* CmSI (#166): r²SCAN+rVV10 average volume per atom 32.5 Å^3/atom
* TaIrZn2 (#59): r²SCAN maximum ρλ over the transport axes 25.2 ×10⁻¹⁶ Ω m²
* Mg5Pd6Zn (#71): r²SCAN density of electronic states at εF 0.39 per eV per atom
* MgZr5In4 (#123): r²SCAN mean Bader effective charge QB of Mg 1.15 e, mean Bader effective charge QB of Zr 0.47 e, mean Bader effective charge QB of In -0.87 e
* C18H10N4O4Zn (#2): r²SCAN+rVV10 minimum C–H interatomic distance 1.08 Å, minimum C–O interatomic distance 1.23 Å, minimum C–N interatomic distance 1.32 Å, minimum C–C interatomic distance 1.33 Å, minimum Zn–O interatomic distance 1.94 Å
* Cu2TiF8 (C2/m): r²SCAN Pugh's ductility index (B/G) 2.54, longitudinal sound velocity vL 4.82 km/s, S-wave velocity VS 2.45 km/s, average speed of sound 2.74 km/s, ΘD 359 K, minimum lattice contribution to the thermal conductivity 1.0 W m-1 K-1
* TiTa2Mn3 (#123): r²SCAN (remark: metallic, and in good metals electrons carry most of the heat) Pugh's ductility index (B/G) 2.25, longitudinal sound velocity vL 5.52 km/s, S-wave velocity VS 2.92 km/s, average speed of sound 3.26 km/s, ΘD 405 K, minimum lattice contribution to the thermal conductivity 1.1 W m-1 K-1
* K2MoBr6 (#87): r²SCAN+U+rVV10 average volume per atom 30.5 Å^3/atom
* SnF2 (#164): r²SCAN+rVV10 shifted to the HSE06 gap no(589 nm) 1.99, RI at 589 nm (along c) 1.90
* RaH2SiP4O14 (#2): r²SCAN principal component of the electric field gradient at the radium site 32.7 ×10²¹ V/m², radium electric field gradient (EFG) asymmetry parameter 0.49, principal component of the electric field gradient at the hydrogen site 2.28 ×10²¹ V/m², hydrogen electric field gradient (EFG) asymmetry parameter 0.11, magnitude of e²qQ/h at the H site 0.157 MHz, highest zero-field quadrupole resonance frequency of the H nuclei 0.123 MHz
* YPd5Al7 (Imm2): r²SCAN average volume per atom 16.1 Å^3/atom
* SmNi2As2 (I4/mmm): r²SCAN minimum Ni–As interatomic distance 2.34 Å, minimum Sm–As interatomic distance 3.15 Å